Relaxed structures from a DFT study of interstitial H at the In core of the Lomer edge dislocation in InP (F-43m)

They can include metastable forms and reference structures, such as a clean host or a free molecule. Learned potentials proposed many of the starting structures, and made any amorphous part.

The defect in the dipole's cell (HIn280P280, charge +2, net moment 1 μB), relaxed in r2SCAN:
561
Lattice="20.6708 -20.9767 -2.0937 20.6722 20.9767 2.0832 0 0 16.707" pbc="T T T"
In 20.704 -18.759 -0.006
P 22.862 -17.254 -0.006
P 18.73 -17.209 -0.005
In 21.263 -12.77 -0.005
In 25.399 -12.798 -0.006
In 17.213 -12.653 -0.003
In 13.133 -12.454 -0.003
P 23.348 -11.26 -0.006
P 27.554 -11.342 -0.007
P 19.282 -11.199 -0.004
P 11.021 -11.102 -0.003
P 15.235 -11.106 -0.003
In 8.932 -6.951 -0.005
In 13.112 -6.95 -0.006
In 17.197 -6.835 -0.002
In 21.208 -6.742 -0.005
In 25.361 -6.733 -0.006
In 29.584 -6.645 -0.008
In 33.803 -6.645 -0.009
P 11.022 -5.591 -0.015
P 6.938 -5.434 0.002
P 15.108 -5.436 0.001
P 19.127 -5.228 -0.003
P 23.238 -5.223 -0.005
P 27.416 -5.171 -0.007
P 35.971 -5.171 -0.009
P 31.693 -5.056 -0.008
In 9.658 -1.166 -0.008
In 12.388 -1.168 -0.008
In 1.558 -0.763 -0.002
In 5.705 -0.838 -0.003
In 16.34 -0.839 -0.006
In 20.486 -0.763 -0.006
In 24.69 -0.733 -0.007
In 38.696 -0.733 -0.01
In 28.969 -0.645 -0.008
In 34.417 -0.645 -0.009
P 9.104 -2.61 2.034
P 12.943 -2.613 2.033
P 20.237 -20.205 2.083
In 23.125 -15.778 2.082
In 19.005 -15.744 2.083
P 25.283 -14.309 2.081
P 21.111 -14.247 2.082
P 17.119 -14.084 2.084
In 19.299 -9.755 2.084
In 23.367 -9.758 2.082
In 27.55 -9.79 2.081
In 11.022 -9.705 2.085
In 15.227 -9.708 2.086
P 8.918 -8.339 2.087
P 13.126 -8.339 2.086
P 17.27 -8.253 2.085
P 25.452 -8.252 2.082
P 21.315 -8.219 2.083
P 29.621 -8.2 2.081
In 11.023 -4.2 2.066
In 7.041 -4.018 2.091
In 15.006 -4.02 2.089
In 18.905 -3.766 2.084
In 23.019 -3.737 2.083
In 27.263 -3.659 2.081
In 36.124 -3.659 2.079
In 31.694 -3.506 2.08
P 5.258 -2.269 2.089
P 16.787 -2.269 2.087
P 20.878 -2.216 2.083
P 25.045 -2.203 2.082
P 38.342 -2.203 2.078
P 29.364 -2.112 2.081
P 34.023 -2.113 2.079
In 8.525 2.031 2.078
In 13.519 2.03 2.077
In 4.215 2.194 2.083
In 17.829 2.194 2.08
In 22.011 2.217 2.082
In 26.103 2.252 2.082
In 37.284 2.252 2.078
In 29.917 2.76 2.08
In 33.469 2.759 2.08
P 11.022 3.229 2.08
P 6.471 3.613 2.09
P 15.572 3.612 2.088
P 19.852 3.723 2.083
P 23.985 3.768 2.083
P 27.809 4.072 2.081
P 35.577 4.072 2.08
P 31.693 4.473 2.08
In 8.946 8.025 2.085
In 13.099 8.025 2.084
In 17.316 8.179 2.084
In 21.452 8.207 2.084
In 25.502 8.325 2.082
In 29.582 8.522 2.081
P 11.022 9.616 2.085
P 15.161 9.635 2.084
P 19.367 9.716 2.084
P 23.434 9.779 2.082
P 27.48 9.871 2.083
In 25.52 14.143 2.084
In 17.355 14.244 2.084
In 21.508 14.235 2.084
P 23.589 15.75 2.084
P 19.478 15.754 2.084
In 20.704 -18.759 4.171
P 22.862 -17.254 4.17
P 18.73 -17.209 4.171
In 21.264 -12.771 4.17
In 25.399 -12.798 4.169
In 17.213 -12.653 4.172
In 13.133 -12.455 4.173
P 23.348 -11.261 4.17
P 27.554 -11.342 4.169
P 19.282 -11.2 4.172
P 11.022 -11.102 4.173
P 15.235 -11.107 4.172
In 8.942 -6.941 4.174
In 13.102 -6.941 4.173
In 17.195 -6.834 4.172
In 21.206 -6.742 4.171
In 25.36 -6.732 4.17
In 29.583 -6.645 4.169
In 33.804 -6.645 4.168
P 11.022 -5.562 4.174
P 6.941 -5.433 4.174
P 15.104 -5.434 4.173
P 19.125 -5.226 4.172
P 23.236 -5.222 4.171
P 27.414 -5.171 4.169
P 35.972 -5.171 4.167
P 31.693 -5.056 4.168
In 9.537 -1.362 4.174
In 12.51 -1.364 4.173
In 1.57 -0.763 4.176
In 5.725 -0.832 4.175
In 16.32 -0.833 4.172
In 20.474 -0.763 4.171
In 24.684 -0.733 4.17
In 38.702 -0.732 4.166
In 28.967 -0.645 4.169
In 34.419 -0.645 4.168
P 7.995 0.615 4.174
P 14.049 0.614 4.173
P 3.765 0.75 4.175
P 18.279 0.75 4.172
P 22.477 0.772 4.171
P 26.697 0.83 4.17
P 36.69 0.831 4.167
P 30.576 1.379 4.168
P 32.809 1.378 4.168
In 11.022 4.83 4.174
In 6.659 5.117 4.175
In 15.385 5.116 4.173
In 19.59 5.199 4.171
In 23.71 5.233 4.17
In 27.695 5.505 4.169
In 35.692 5.504 4.168
In 31.693 5.824 4.168
P 8.921 6.455 4.174
P 13.123 6.455 4.173
P 17.432 6.667 4.172
P 21.604 6.73 4.171
P 25.595 6.894 4.17
P 29.588 7.134 4.169
P 33.799 7.133 4.168
In 11.023 11.18 4.174
In 15.166 11.187 4.173
In 19.349 11.218 4.172
In 23.417 11.223 4.17
In 27.489 11.269 4.171
P 17.264 12.724 4.173
P 25.447 12.725 4.171
P 13.094 12.777 4.173
P 21.401 12.759 4.171
In 19.698 17.24 4.172
In 23.812 17.212 4.171
P 21.838 18.761 4.171
P 20.227 -20.204 6.259
In 23.123 -15.776 6.257
In 19.004 -15.744 6.259
P 25.283 -14.31 6.257
P 21.109 -14.245 6.258
P 17.118 -14.083 6.26
In 19.3 -9.755 6.26
In 23.367 -9.759 6.258
In 27.55 -9.79 6.257
In 11.022 -9.705 6.262
In 15.227 -9.708 6.259
P 8.917 -8.339 6.261
P 13.126 -8.339 6.26
P 17.27 -8.253 6.259
P 25.452 -8.252 6.258
P 21.315 -8.219 6.259
P 29.621 -8.2 6.257
In 11.022 -4.2 6.281
In 7.04 -4.019 6.258
In 15.005 -4.02 6.256
In 18.905 -3.766 6.259
In 23.019 -3.738 6.259
In 27.263 -3.659 6.257
In 36.124 -3.659 6.255
In 31.694 -3.506 6.257
P 9.103 -2.611 6.314
P 12.943 -2.612 6.314
P 5.258 -2.269 6.26
P 16.787 -2.269 6.258
P 20.878 -2.216 6.259
P 25.045 -2.203 6.258
P 38.342 -2.203 6.254
P 29.364 -2.113 6.257
P 34.023 -2.113 6.256
In 8.525 2.031 6.271
In 13.519 2.03 6.269
In 4.215 2.194 6.268
In 17.829 2.194 6.264
In 22.011 2.217 6.26
In 26.103 2.252 6.258
In 37.284 2.252 6.255
In 29.917 2.76 6.257
In 33.469 2.759 6.257
P 11.022 3.229 6.267
P 6.471 3.613 6.259
P 15.572 3.612 6.257
P 19.852 3.723 6.259
P 23.985 3.768 6.258
P 27.809 4.072 6.257
P 35.577 4.072 6.256
P 31.693 4.473 6.257
In 8.946 8.024 6.263
In 13.099 8.024 6.262
In 17.316 8.179 6.26
In 21.452 8.206 6.258
In 25.502 8.324 6.257
In 29.583 8.522 6.257
P 11.022 9.616 6.262
P 15.161 9.635 6.261
P 19.367 9.716 6.26
P 23.434 9.778 6.258
P 27.481 9.87 6.257
In 25.522 14.144 6.258
In 17.357 14.244 6.261
In 21.51 14.236 6.259
P 19.48 15.755 6.26
P 23.591 15.751 6.259
In 20.699 -18.759 8.347
P 18.727 -17.207 8.348
P 22.855 -17.249 8.346
In 21.263 -12.771 8.347
In 25.399 -12.798 8.345
In 17.213 -12.653 8.348
In 13.133 -12.454 8.349
P 23.348 -11.261 8.346
P 27.554 -11.342 8.346
P 19.282 -11.199 8.348
P 11.021 -11.102 8.35
P 15.235 -11.106 8.348
In 17.197 -6.835 8.347
In 21.208 -6.743 8.347
In 25.361 -6.733 8.346
In 29.584 -6.645 8.345
In 33.803 -6.645 8.344
P 6.938 -5.434 8.347
P 15.107 -5.435 8.345
P 19.127 -5.228 8.346
P 23.238 -5.223 8.346
P 27.415 -5.171 8.346
P 35.971 -5.171 8.344
P 31.693 -5.056 8.345
In 20.486 -0.763 8.349
In 24.69 -0.733 8.347
In 38.696 -0.733 8.343
In 28.969 -0.645 8.346
In 34.417 -0.645 8.344
P 14.125 0.631 8.35
P 18.297 0.746 8.349
P 22.487 0.773 8.347
P 26.701 0.831 8.347
P 36.686 0.831 8.343
P 30.576 1.379 8.345
P 32.809 1.378 8.345
In 6.659 5.114 8.349
In 15.386 5.113 8.347
In 19.593 5.201 8.346
In 23.711 5.233 8.347
In 27.695 5.505 8.345
In 35.691 5.504 8.344
In 31.693 5.824 8.345
P 17.432 6.667 8.347
P 21.606 6.732 8.347
P 25.596 6.894 8.345
P 29.588 7.134 8.345
P 33.799 7.134 8.344
In 15.166 11.187 8.349
In 19.349 11.218 8.348
In 23.417 11.223 8.346
In 27.489 11.269 8.344
P 17.264 12.724 8.348
P 25.447 12.725 8.345
P 13.094 12.777 8.35
P 21.401 12.758 8.347
In 19.697 17.24 8.348
In 23.811 17.212 8.346
P 21.838 18.761 8.347
In 8.932 -6.951 8.353
In 13.112 -6.951 8.352
P 11.022 -5.591 8.362
In 9.658 -1.166 8.355
In 12.388 -1.168 8.355
In 1.558 -0.763 8.353
In 5.704 -0.838 8.353
In 16.34 -0.839 8.351
P 7.919 0.631 8.351
P 3.746 0.746 8.353
In 11.022 4.83 8.356
P 8.921 6.454 8.352
P 13.124 6.454 8.351
In 11.023 11.18 8.351
P 20.214 -20.201 10.436
In 23.122 -15.776 10.436
In 19.003 -15.744 10.436
P 25.28 -14.307 10.435
P 21.108 -14.245 10.436
P 17.118 -14.083 10.437
In 19.3 -9.755 10.436
In 23.368 -9.759 10.435
In 27.55 -9.79 10.434
In 11.022 -9.707 10.439
In 15.231 -9.712 10.438
P 8.914 -8.345 10.44
P 13.129 -8.346 10.44
P 17.27 -8.252 10.436
P 25.452 -8.252 10.434
P 21.316 -8.219 10.436
P 29.621 -8.2 10.434
In 11.022 -4.199 10.447
In 7.033 -4.028 10.438
In 15.013 -4.029 10.437
In 18.915 -3.77 10.436
In 23.026 -3.74 10.435
In 27.266 -3.66 10.434
In 36.121 -3.66 10.432
In 31.694 -3.506 10.433
P 9.093 -2.626 10.386
P 12.953 -2.628 10.386
P 5.246 -2.278 10.438
P 16.799 -2.279 10.435
P 20.888 -2.22 10.435
P 25.05 -2.204 10.435
P 38.337 -2.204 10.431
P 29.366 -2.113 10.434
P 34.021 -2.113 10.433
In 8.506 2.031 10.431
In 13.538 2.031 10.43
In 4.205 2.197 10.437
In 17.84 2.196 10.433
In 22.016 2.217 10.435
In 26.105 2.252 10.435
In 37.282 2.252 10.432
In 29.917 2.76 10.434
In 33.469 2.759 10.433
P 11.022 3.217 10.441
P 6.46 3.62 10.441
P 15.584 3.62 10.439
P 19.86 3.727 10.435
P 23.988 3.77 10.435
P 27.81 4.073 10.434
P 35.576 4.073 10.433
P 31.693 4.473 10.434
In 8.945 8.025 10.44
In 13.1 8.025 10.439
In 17.317 8.178 10.436
In 21.453 8.206 10.435
In 25.502 8.324 10.434
In 29.582 8.522 10.434
P 11.022 9.616 10.439
P 15.162 9.635 10.438
P 19.367 9.716 10.436
P 23.434 9.778 10.434
P 27.48 9.871 10.433
In 25.52 14.143 10.432
In 17.355 14.244 10.437
In 21.508 14.234 10.435
P 23.589 15.749 10.433
P 19.478 15.754 10.435
In 20.699 -18.759 12.525
P 18.726 -17.206 12.525
P 22.855 -17.249 12.526
In 21.263 -12.77 12.525
In 25.399 -12.798 12.525
In 17.215 -12.655 12.526
In 13.133 -12.455 12.527
P 23.348 -11.26 12.524
P 27.554 -11.341 12.523
P 19.282 -11.199 12.526
P 11.021 -11.104 12.527
P 15.237 -11.109 12.526
In 8.93 -6.95 12.527
In 13.114 -6.95 12.527
In 17.199 -6.836 12.526
In 21.21 -6.743 12.525
In 25.362 -6.734 12.523
In 29.584 -6.646 12.522
In 33.803 -6.646 12.521
P 11.022 -5.588 12.527
P 6.935 -5.437 12.528
P 15.11 -5.438 12.527
P 19.13 -5.229 12.525
P 23.24 -5.224 12.524
P 27.416 -5.172 12.523
P 35.97 -5.172 12.521
P 31.693 -5.056 12.522
In 9.312 -1.368 12.527
In 12.736 -1.371 12.527
In 1.536 -0.767 12.529
In 5.638 -0.833 12.528
In 16.407 -0.833 12.526
In 20.508 -0.768 12.525
In 24.698 -0.734 12.524
In 38.689 -0.733 12.52
H 11.024 -0.603 12.529
In 28.972 -0.645 12.523
In 34.415 -0.645 12.521
P 7.864 0.655 12.528
P 14.18 0.655 12.526
P 3.707 0.764 12.529
P 18.337 0.764 12.525
P 22.5 0.776 12.524
P 26.706 0.832 12.524
P 36.681 0.833 12.52
P 30.576 1.38 12.522
P 32.809 1.379 12.522
In 11.022 4.825 12.527
In 6.656 5.12 12.528
In 15.389 5.12 12.526
In 19.594 5.201 12.525
In 23.712 5.233 12.524
In 27.695 5.505 12.522
In 35.691 5.505 12.521
In 31.693 5.825 12.522
P 8.921 6.454 12.528
P 13.123 6.453 12.527
P 17.435 6.67 12.526
P 21.607 6.732 12.524
P 25.596 6.895 12.522
P 29.588 7.134 12.522
P 33.799 7.134 12.521
In 11.023 11.18 12.527
In 15.166 11.187 12.526
In 19.348 11.217 12.525
In 23.416 11.223 12.523
In 27.484 11.265 12.523
P 17.264 12.724 12.525
P 25.446 12.726 12.522
P 13.094 12.777 12.526
P 21.4 12.758 12.524
In 19.691 17.237 12.524
In 23.801 17.207 12.523
P 21.828 18.758 12.522
P 20.227 -20.204 14.613
In 23.123 -15.775 14.614
In 19.004 -15.744 14.614
P 25.283 -14.31 14.613
P 21.109 -14.245 14.614
P 17.119 -14.083 14.616
In 19.3 -9.754 14.615
In 23.368 -9.758 14.613
In 27.55 -9.79 14.611
In 11.022 -9.706 14.615
In 15.231 -9.712 14.614
P 8.914 -8.345 14.615
P 13.129 -8.345 14.614
P 17.27 -8.252 14.615
P 25.452 -8.252 14.612
P 21.315 -8.219 14.614
P 29.621 -8.2 14.611
In 11.022 -4.199 14.607
In 7.033 -4.028 14.617
In 15.013 -4.029 14.617
In 18.915 -3.77 14.615
In 23.026 -3.74 14.613
In 27.266 -3.66 14.611
In 36.121 -3.66 14.609
In 31.694 -3.506 14.61
P 5.246 -2.278 14.619
P 16.799 -2.278 14.616
P 20.888 -2.22 14.615
P 25.05 -2.204 14.613
P 38.337 -2.204 14.609
P 29.366 -2.113 14.611
P 34.021 -2.113 14.61
In 8.506 2.032 14.624
In 13.538 2.031 14.623
In 4.205 2.197 14.621
In 17.84 2.197 14.618
In 22.016 2.218 14.613
In 26.105 2.252 14.612
In 37.282 2.252 14.609
In 29.917 2.761 14.611
In 33.469 2.76 14.61
P 11.022 3.217 14.614
P 6.46 3.62 14.615
P 15.584 3.62 14.613
P 19.86 3.727 14.615
P 23.988 3.77 14.613
P 27.81 4.073 14.611
P 35.576 4.073 14.61
P 31.693 4.474 14.61
In 8.945 8.025 14.615
In 13.1 8.025 14.614
In 17.317 8.179 14.615
In 21.453 8.207 14.613
In 25.5 8.323 14.612
In 29.582 8.522 14.611
P 11.022 9.616 14.615
P 15.162 9.635 14.615
P 19.367 9.716 14.614
P 23.434 9.779 14.612
P 27.478 9.868 14.611
In 25.517 14.142 14.611
In 17.354 14.243 14.614
In 21.506 14.234 14.613
P 23.586 15.749 14.612
P 19.476 15.753 14.613
P 9.092 -2.626 14.668
P 12.953 -2.628 14.669
P 7.919 0.631 16.705
P 14.125 0.631 16.703
P 3.746 0.746 16.706
P 18.297 0.746 16.702
P 22.487 0.773 16.701
P 26.701 0.831 16.701
P 36.686 0.831 16.697
P 30.576 1.379 16.699
P 32.809 1.379 16.698
In 11.022 4.83 16.699
In 6.659 5.114 16.707
In 15.386 5.114 16.705
In 19.593 5.202 16.703
In 23.711 5.233 16.702
In 27.695 5.505 16.7
In 35.692 5.505 16.699
In 31.693 5.825 16.699
P 8.921 6.454 16.703
P 13.124 6.454 16.702
P 17.432 6.667 16.704
P 21.606 6.732 16.702
P 25.596 6.894 16.701
P 29.588 7.134 16.7
P 33.799 7.134 16.699
In 11.023 11.18 16.704
In 15.166 11.187 16.703
In 19.348 11.218 16.703
In 23.416 11.224 16.701
In 27.484 11.265 16.699
P 17.264 12.724 16.703
P 25.446 12.726 16.701
P 13.094 12.777 16.704
P 21.4 12.759 16.702
In 19.691 17.237 16.702
In 23.801 17.207 16.702
P 21.828 18.758 16.703
